Simulation summary

Task: estimate the DFT-r2SCAN result for Lu3Hf2N5 (lutetium hafnium nitride) (R-3m).
Answer: shear modulus 174 GPa and Young's modulus 416 GPa

Q: What does a learned potential, on a structure that the potential relaxed and DFT didn't give for Cs6Sc8O15 (cesium scandium oxide) (C2/m)?
A: The volume by a learned potential, on a structure that it relaxed and DFT didn't is 16.55 Å³ per atom, the formation energy by a learned potential, on a structure that it relaxed and DFT didn't is -3.117 eV per atom and the energy above rivals by a learned potential, on a structure that it relaxed and DFT didn't is 44 meV per atom.